1. monolayer MoS₂, recoil ejection of S from the surface, S knocked outward at 0° to the surface normal, no atom higher, 3 S-Mo bonds to the substrate, 1.40 nm² supercell at 0 K: r2SCAN molecular dynamics (remark: not checked against measurements; from the kinematics of one elastic head-on hit from behind, so not a sputtering threshold) binary-collision lower limit on the He ion energy needed for the threshold recoil 16.1 eV, binary-collision lower limit on the Ne ion energy needed for the threshold recoil 6.70 eV, binary-collision lower limit on the Ar ion energy needed for the threshold recoil 6.43 eV, binary-collision lower limit on the Kr ion energy needed for the threshold recoil 7.93 eV, binary-collision lower limit on the Xe ion energy needed for the threshold recoil 10.1 eV, minimum incident electron energy to transfer the threshold recoil energy 85.6 keV
2. Si in Fd-3m, cleavage through a sheet of Ge on Si sites in the (110) plane, 1.19 Ge per nm² or 1 per 4 primitive cells of the plane, neutral cell, cut between atomic planes 1.92 Å apart, with Ge in the crystal before cleaving: DFT (r2SCAN) (remark: on a k-mesh that may miss the band edges) calculated effective band gap counting any in-gap defect levels 0.80 eV
3. gaseous SnBrI2⁺, singlet, cation of: bromodiiodotin: ωB97X-D3(BJ) ZPE 0.063 eV
4. the reaction RhCl(PF3)2* → Rh(PF3)2* + Cl* on Rh(111) precovered with 12.7 H per nm², 1.57 nm² cell: harmonic transition-state theory on RPBE//rev-vdW-DF2 (remark: may be too fast, as any rise to the separated fragments isn't counted) log10 of the forward rate constant in s⁻¹ at 200 °C 9.6, log10 of the forward rate constant in s⁻¹ at 300 °C 10.1, log10 of the forward rate constant in s⁻¹ at 400 °C 10.5, log10 of the probability of reaction per impinging gas molecule at 300 °C, provided the layer does not block it 0.0
5. 2H-tungsten diselenide, Sb atom occupying a Se lattice site (Sb_Se), at the chemical-potential limit giving the lowest formation energy, Δμ(Sb) = 0 eV, Δμ(Se) = -0.92 eV (elemental references): r2SCAN+rVV10 with HSE06 band edges (remark: not checked against measurements) formation energy in the -1 charge state with the Fermi level at the valence band maximum 1.71 eV, defect formation energy at mid-gap 0.96 eV
6. S–As pair (neutral atoms, isolated), lowest electronic state found, relative to the separated-atom limit: scalar-relativistic CCSD(T) (remark: not checked against measurements) two-body interaction energy at 0.9 Å separation 134.1 eV, two-body interaction energy at 1 Å separation 88.42 eV, two-body interaction energy at 1.1 Å separation 57.66 eV, two-body interaction energy at 1.2 Å separation 36.32 eV, two-body interaction energy at 1.3 Å separation 21.62 eV, two-body interaction energy at 1.4 Å separation 11.74 eV
7. reaction CO* → C* + O* on Ni-terminated δ-Ni2Si(100) (axes b < a < c): harmonic transition-state theory on rev-vdW-DF2 (remark: this method missed its lab check on barriers; the surface itself rearranges; a much lower path may exist) log10 of the forward rate constant in s⁻¹ at 200 °C -12.4, log10 of the forward rate constant in s⁻¹ at 300 °C -8.3, log10 of the forward rate constant in s⁻¹ at 400 °C -5.4, log10 k_b (s⁻¹ per site, unit coverages) at 300 °C 4.0, common logarithm of the reaction probability per molecule striking the surface from the gas at 300 °C -8.2
8. gas-phase dissociative electron attachment e⁻ + AlH2(OtBu) → AlH2⁻ + OtBu: ωB97M-V//ωB97X-D3(BJ) (remark: not checked against measurements) thermodynamic energy threshold E_thr at 0 K 3.95 eV